Simulation summary

With HSE03, we obtain for SnSiP2 (space group I-42d) (on the lattice of ZnSiP2) a density of states within about 0.2 eV of the Fermi level of 0.516 states/eV per atom. Calculations on Co1 P4 Ru3 Y2 (space group C222, no. 21) with GGA-PBEsol yield a density of states within about 0.2 eV of the Fermi level of 0.511 states/eV per atom. With SG4, we obtain for Ge1 Pb1 Si6 (space group Cm, no. 8) a density of states within about 0.2 eV of the Fermi level of 0.076 states/eV per atom. Calculations on Ba1 Fe2 Sb2 (space group I4/mmm, no. 139) with r2SCAN meta-GGA (remark: not the ground state; doubtful: it relaxed to a cell whose proportions differ from the given one's by over 8%) yield a density of states within about 0.2 eV of the Fermi level of 0.579 states/eV per atom, a spin polarisation near the Fermi level of -17.88 % and a largest spin moment on one atom of 3.083 μB.